Computed values

WGa₁₅Ge₄Sb₈Te₄(110) surface (space group Cm)
functional: r2SCAN+rVV10
surface energy: 0.66 J/m²

Sr₂Ag₂Al(331) surface (space group Fdd2)
functional: r²SCAN
surface energy: 0.67 J/m²

ZnMo₈O₁₀ (space group I4₁md)
functional: r2SCAN+rVV10
density: 7.71 g/cm³
energy above competing phases: -17 meV/atom
cohesive energy: 5.85 eV/atom
states at Fermi level: 0.10 per eV per atom

B20 CrGe (space group P2₁3)
functional: GGA-PBEsol
shear modulus: 101 GPa
Young's modulus: 253 GPa

Sc₇Sb₂Te₂ (space group Imm2)
functional: r²SCAN
bulk modulus: 72 GPa

Ta₂Sn(110) surface (space group I4/mmm)
functional: r²SCAN
surface energy: 1.70 J/m²

K₂In₇Bi (space group P-4m2)
functional: HSE06 with spin-orbit coupling
narrowing of HSE06's band gap by spin-orbit coupling: 0.00 eV

LaPdCd₂ (space group Cmcm)
functional: r²SCAN
bulk modulus: 75 GPa

WPt(101) surface (space group P4/mmm)
functional: r²SCAN
work function: 5.20 eV

YMg8Cu4 (space group I4/mmm), (110) surface
functional: r²SCAN
surface energy: 1.01 J/m²

Nb₃Mo₂Ru(203) surface (space group P4/mmm)
functional: r²SCAN
surface energy: 2.95 J/m²

Ba₇YW₈O₃₂(22-1) surface (space group C2)
functional: r²SCAN
surface energy: 0.54 J/m²

TaW (space group Fd-3m), interstitial Be
functional: r²SCAN
remark: sensitive to the k-mesh
binding energy of one added Be atom: -3.55 eV

Rb₂ZrTe₃ (space group P2₁/c)
functional: HSE
calculated band gap: 0.85 eV

MgV47N24 (space group Cm), (11-1) surface
functional: GGA-PBEsol
surface energy: 2.83 J/m²

Rb₂SrBr₄ (space group Cmce)
functional: r²SCAN
formation energy: -2.15 eV per atom